DFT results

## Fe on In's site near the interface of amorphous HfO2 on amorphous In3GaZn2O8, 0.7 Å into the amorphous In3GaZn2O8 from interface 2, at a site bonded to 6 O
HSE results
remark: one site in one model; shallow levels aren't counted; includes a wider rearrangement of the stack
stable charge with the Fermi level at the VBM of amorphous In3GaZn2O8: 2 e
stable charge with the Fermi level at the CBM of amorphous In3GaZn2O8: 0.00 e

## oxygen interstitial near the heterointerface of an amorphous Al2O3 film on amorphous In3GaZn2O8, 2.4 Å into the amorphous In3GaZn2O8 from interface 1, bonded to 2 Ga + 1 O at charge +2, bonded to 2 Ga + 1 Zn at charge -2
TASK results
remark: one site in one model; shallow levels aren't counted; the defect moves or rebonds away from this site; its depth differs with its charge
stable charge with the Fermi level at the VBM of amorphous In3GaZn2O8: 1 e
stable charge with the Fermi level at the CBM of amorphous In3GaZn2O8: -2 e